The band of the symmetric Hf-O stretch of O bonded to C and Hf (mixed with the O-C stretch of CH3 bonded to O; one mode per cell) at the reacting site before the step O-Hf(OMe)3* + H2O → O-Hf(OH)(OMe)2* + MeOH (earlier: Hf(OMe)4 monomer binds at O-H and loses OMe as MeOH) on α-cristobalite SiO₂(101) slab bearing 4.9 single silanols (≡Si-OH) per square nanometer of surface (in-plane cell area of 1.6 nm²) was studied in r2SCAN+rVV10, where its mean length of the bonds involved in the stretch equals 1.926 Å and its axial component of the bond's Cartesian interatomic force constant equals 23.1 eV/Å².